free-standing ZrO2 slab (parent phase: tetragonal P42/nmc, orientation: (101), cation layers: 6), planes indexed using lattice constants 3.6, 3.6, 5.2 Å, after adsorption of 2 H2O on each face of the 45 Å² cell / one-shot HSE06 on r²SCAN+rVV10 orbitals and geometries (remark: this method missed its lab check; sensitive to the arrangement of H; the k-mesh can miss a band edge) / depth of the bulk valence band maximum below the average of the two surface vacuum levels 7.69 eV
a free-standing (112) film of 8 cation layers cut from tetragonal (P42/nmc) HfO2, indexed on a 3.6 × 3.6 × 5.2 Å cell, with 1 × (O replaced by NH) on each face per 36 Å² cell / one-shot HSE06 on r²SCAN+rVV10 orbitals and geometries (remark: this method missed its lab check; it may have no barrier to the lower form; sensitive to the arrangement of H; only metastable; the k-mesh can miss a band edge) / depth of the bulk valence band maximum below the average of the two surface vacuum levels 7.24 eV
free-standing ZrO2 slab (parent phase: tetragonal P42/nmc, orientation: (101), cation layers: 6), indexed on a 3.6 × 3.6 × 5.2 Å cell, with 2 H2O taken up on each face, doped with 1 Si for Zr per 45 Å² cell, dopants in the middle layers / one-shot HSE06 on r²SCAN+rVV10 orbitals and geometries (remark: not checked against measurements; sensitive to the arrangement of H; the k-mesh can miss a band edge) / ionisation energy I (mean of top and bottom faces) 7.60 eV / average electron affinity (EA) of the top and bottom surfaces 1.76 eV / computed Eg (counting any surface states) 5.84 eV
isolated slab of 4 cation layers cleaved from bulk brookite TiO2 parallel to (210), planes indexed using lattice constants 9.2, 5.4, 5.1 Å, after adsorption of 4 H2O on each face of the 73 Å² cell / one-shot HSE06 on r²SCAN+rVV10 orbitals and geometries (remark: not checked against measurements; sensitive to the arrangement of H; the k-mesh can miss a band edge) / higher of the two faces' vacuum levels minus the valence band edge energy 8.08 eV / IE (lower-E_vac face) 7.70 eV
6-cation-layer unsupported (101) slab of anatase TiO2 (space group I41/amd), 2×1 cell, bare, La–F codoped (1 La for Ti, 1 F for O) per 39 Å² cell, dopants in the outermost cation layer / r²SCAN+rVV10 (remark: not checked against measurements; the k-mesh can miss a band edge) / IP (surface near the dopants) 5.62 eV / far-side ionization potential (IP) 7.65 eV / electron affinity (E_vac − EC), near-dopant face 3.02 eV / EA (far face) 5.05 eV / computed Eg (counting any surface states) 2.60 eV
freestanding (100)-oriented film of rocksalt MgO (Fm-3m, 7 cation layers thick), 3×3, bare, 1 Sr for Mg per cell (79 Å²), dopants in the topmost cation layer / r²SCAN+rVV10 (remark: not checked against measurements; the k-mesh can miss a band edge) / IP (surface near the dopants) 4.43 eV / far-side ionization potential (IP) 5.48 eV / electron affinity (E_vac − EC), near-dopant face 0.89 eV / EA (far face) 1.94 eV / computed Eg (counting any surface states) 3.54 eV
free-standing ZrO2 slab (parent phase: tetragonal P42/nmc, orientation: (101), cation layers: 6), a × b × c = 3.6 × 3.6 × 5.2 Å for indexing, 2 H2O on each face, 2 La_Zr and 1 V_O in a 45 Å² surface cell, dopants in the central cation layers / one-shot HSE06 on r²SCAN+rVV10 orbitals and geometries (remark: not checked against measurements; sensitive to the arrangement of H; the k-mesh can miss a band edge) / higher of the two faces' vacuum levels minus the valence band edge energy 7.70 eV / IE (lower-E_vac face) 7.52 eV / electron affinity of the surface with the higher vacuum level 2.27 eV / electron affinity (E_vac − EC), lower-E_vac surface 2.09 eV / computed Eg (counting any surface states) 5.43 eV
free-standing (001) slab of monoclinic (P21/c) Hf0.5Zr0.5O2 with 6 cation layers, Hf and Zr in alternate planes, 2×1 cell, bare, doped with 2 N for O and 1 O vacancy per 53 Å² cell, dopants in the middle layers / r²SCAN+rVV10 (remark: not checked against measurements; the doped film is only metastable; the k-mesh can miss a band edge) / IP at the higher-vacuum-level face (pre-doping) 7.57 eV / IE at the face with the lower vacuum level in the undoped film 6.79 eV / electron affinity on the side that had the higher vacuum level in the undoped film 4.43 eV / EA, face with the lower undoped vacuum level 3.64 eV / computed Eg (counting any surface states) 3.14 eV
free-standing 6-cation-layer (01-11) slab of hexagonal P-3m1 La2O3, clean surfaces, biaxial strain ε = +2%, indices of the 3.9 × 3.9 × 6.1 Å bulk cell / r²SCAN+rVV10 (remark: not checked against measurements; the k-mesh can miss a band edge) / ionisation energy I (mean of top and bottom faces) 4.95 eV / average electron affinity (EA) of the top and bottom surfaces 1.12 eV / computed Eg (counting any surface states) 3.83 eV
free-standing HfO2 slab (parent phase: tetragonal P42/nmc, orientation: (101), cation layers: 6), indexed on a 3.6 × 3.6 × 5.2 Å cell, with 2 H2O taken up on each face, doped with 1 Si for Hf per 45 Å² cell, dopants in the second cation layer at the face with the lower vacuum level before doping / r²SCAN+rVV10 (remark: not checked against measurements; sensitive to the arrangement of H; the k-mesh can miss a band edge) / IP at the higher-vacuum-level face (pre-doping) 6.93 eV / IE at the face with the lower vacuum level in the undoped film 6.13 eV / electron affinity on the side that had the higher vacuum level in the undoped film 2.90 eV / EA, face with the lower undoped vacuum level 2.09 eV / computed Eg (counting any surface states) 4.03 eV
isolated slab of 6 cation layers cleaved from bulk rutile GeO2 (P42/mnm) along the (101) plane, 2×1, N-substituted faces, 1 × (2 N in place of 3 O) on each side per 46 Å² cell / r²SCAN+rVV10 (remark: not checked against measurements; the k-mesh can miss a band edge) / ionisation energy I (mean of top and bottom faces) 7.70 eV / average electron affinity (EA) of the top and bottom surfaces 5.53 eV / computed Eg (counting any surface states) 2.17 eV
free-standing (111) slab of monoclinic (P21/c) HfO2 with 6 cation layers, clean surfaces, 2 La substituting for Hf and 1 O vacancy per 49 Å² cell, dopants in the subsurface (second) cation layer / one-shot HSE06 on r²SCAN+rVV10 orbitals and geometries (remark: not checked against measurements; the k-mesh can miss a band edge) / IP (surface near the dopants) 7.04 eV / far-side ionization potential (IP) 7.93 eV / electron affinity (E_vac − EC), near-dopant face 2.10 eV / EA (far face) 2.99 eV / computed Eg (counting any surface states) 4.94 eV
a free-standing (001) film of 6 cation layers cut from monoclinic (P21/c) Hf0.5Zr0.5O2, Hf and Zr in alternate planes, 2×1 cell, bare, doped with 2 Ga for Hf and 1 O vacancy per 53 Å² cell, dopants in the second cation layer at the face with the lower vacuum level before doping / r²SCAN+rVV10 (remark: not checked against measurements; includes a lasting rearrangement of the host; the k-mesh can miss a band edge) / IP at the higher-vacuum-level face (pre-doping) 7.96 eV / IE at the face with the lower vacuum level in the undoped film 8.05 eV / electron affinity on the side that had the higher vacuum level in the undoped film 4.02 eV / EA, face with the lower undoped vacuum level 4.10 eV / computed Eg (counting any surface states) 3.94 eV
slab model of the orthorhombic Pca21 ZrO2 (111) surface (free-standing, 6 cation layers), polar axis c, with 1 × (OH⁻ added on the positive face and H⁺ added on the negative face), doped with 1 Al for Zr and 1 interstitial H per 46 Å² cell, dopants in the outermost cation layer at the polarization's negative face / r²SCAN+rVV10 (remark: not checked against measurements; includes a lasting rearrangement of the host; sensitive to the arrangement of H; the k-mesh can miss a band edge) / ionization energy at the positive polar face 6.52 eV / ionisation potential at the negatively polarised face 6.80 eV / χ (P⁺ surface) 2.56 eV / Eea (negatively polarised face) 2.84 eV / computed Eg (counting any surface states) 3.96 eV
free-standing (001) slab of monoclinic (P21/c) Hf0.5Zr0.5O2 with 6 cation layers, planes alternating Hf and Zr, 2×1 in-plane supercell, unpassivated, 2 La substituting Hf plus 1 O vacancy per 53 Å² surface cell, dopants in the second cation layer from the lower-vacuum-level face of the undoped film / one-shot HSE06 on r²SCAN+rVV10 orbitals and geometries (remark: not checked against measurements; the doped film is only metastable; the k-mesh can miss a band edge) / IP at the higher-vacuum-level face (pre-doping) 8.69 eV / IE at the face with the lower vacuum level in the undoped film 7.38 eV / electron affinity on the side that had the higher vacuum level in the undoped film 3.46 eV / EA, face with the lower undoped vacuum level 2.15 eV / computed Eg (counting any surface states) 5.23 eV
freestanding (111)-oriented cubic fluorite CeO2 (Fm-3m) film 6 cation layers thick, (1×2) surface supercell, unpassivated, 2 Y_Ce + 1 V_O per 102 Å², dopants in the central layers / one-shot HSE06 on r²SCAN+rVV10 orbitals and geometries (remark: not checked against measurements; the k-mesh can miss a band edge) / higher of the two faces' vacuum levels minus the valence band edge energy 7.17 eV / IE (lower-E_vac face) 7.05 eV
free-standing (-111) slab of monoclinic (P21/c) Hf0.5Zr0.5O2 with 6 cation layers, Hf/Zr alternating plane by plane, clean surfaces, 1 substitutional Ca at Hf sites with 1 O vacancy in a 44 Å² lateral cell, dopants in the surface cation layer / one-shot HSE06 on r²SCAN+rVV10 orbitals and geometries (remark: not checked against measurements; the k-mesh can miss a band edge) / IP (surface near the dopants) 6.74 eV / far-side ionization potential (IP) 7.58 eV / electron affinity (E_vac − EC), near-dopant face 1.59 eV / EA (far face) 2.44 eV / computed Eg (counting any surface states) 5.14 eV
isolated slab of 6 cation layers cleaved from bulk rutile TiO2 (P42/mnm) along the (110) plane, p(2×1), clean surfaces, 1 substitutional Sr at Ti sites with 1 O vacancy per 38 Å² cell, dopants in the surface cation layer / one-shot HSE06 on r²SCAN+rVV10 orbitals and geometries (remark: not checked against measurements; the k-mesh can miss a band edge) / IP (surface near the dopants) 7.18 eV / far-side ionization potential (IP) 8.33 eV
freestanding (100)-oriented cubic fluorite CeO2 (Fm-3m) film 6 cation layers thick, 29 Å² surface cell, 3 HF added to each of the top and bottom faces / one-shot HSE06 on r²SCAN+rVV10 orbitals and geometries (remark: this method missed its lab check; some molecules are loosely bound and turn easily; sensitive to the arrangement of H; the k-mesh can miss a band edge) / depth of the bulk valence band maximum below the average of the two surface vacuum levels 8.24 eV
a free-standing (001) film of 6 cation layers cut from monoclinic (P21/c) Hf0.5Zr0.5O2, Hf and Zr in alternate planes, 2×1 cell, bare, doped with 1 Be for Hf and 1 O vacancy per 53 Å² cell, dopants in the middle layers / one-shot HSE06 on r²SCAN+rVV10 orbitals and geometries (remark: not checked against measurements; the k-mesh can miss a band edge) / IP at the higher-vacuum-level face (pre-doping) 8.91 eV / IE at the face with the lower vacuum level in the undoped film 8.11 eV / electron affinity on the side that had the higher vacuum level in the undoped film 3.64 eV / EA, face with the lower undoped vacuum level 2.85 eV / computed Eg (counting any surface states) 5.27 eV
a free-standing (111) film of 6 cation layers cut from cubic (fluorite, Fm-3m) CeO2, 1×2 cell, bare, doped with 1 Hf for Ce per 102 Å² cell, dopants in the second cation layer / one-shot HSE06 on r²SCAN+rVV10 orbitals and geometries (remark: not checked against measurements; the k-mesh can miss a band edge) / IP (surface near the dopants) 7.12 eV / far-side ionization potential (IP) 7.12 eV
a free-standing (10-10) film of 6 cation layers cut from wurtzite (P63mc) ZnO, 2×1 cell, bare, doped with 1 Ca for Zn per 34 Å² cell, dopants in the middle layers / r²SCAN+rVV10 (remark: not checked against measurements; the k-mesh can miss a band edge) / higher of the two faces' vacuum levels minus the valence band edge energy 5.98 eV / IE (lower-E_vac face) 5.84 eV / electron affinity of the surface with the higher vacuum level 4.84 eV / electron affinity (E_vac − EC), lower-E_vac surface 4.70 eV / computed Eg (counting any surface states) 1.14 eV
free-standing (-111) slab of monoclinic (P21/c) ZrO2 with 6 cation layers, unpassivated slab, 1 Sn in place of Zr per 44 Å² in-plane cell, dopants in the second cation plane from the surface / r²SCAN+rVV10 (remark: not checked against measurements; the k-mesh can miss a band edge) / IP (surface near the dopants) 6.84 eV / far-side ionization potential (IP) 6.85 eV / electron affinity (E_vac − EC), near-dopant face 3.08 eV / EA (far face) 3.09 eV / computed Eg (counting any surface states) 3.76 eV
a free-standing (101) film of 6 cation layers cut from tetragonal (P42/nmc) ZrO2, indexed on a 3.6 × 3.6 × 5.2 Å cell, bare, doped with 2 Sc for Zr and 1 O vacancy per 45 Å² cell, dopants in the second cation layer / one-shot HSE06 on r²SCAN+rVV10 orbitals and geometries (remark: not checked against measurements; the doped film is only metastable; the k-mesh can miss a band edge) / IP (surface near the dopants) 6.96 eV / far-side ionization potential (IP) 7.88 eV / electron affinity (E_vac − EC), near-dopant face 1.46 eV / EA (far face) 2.39 eV / computed Eg (counting any surface states) 5.50 eV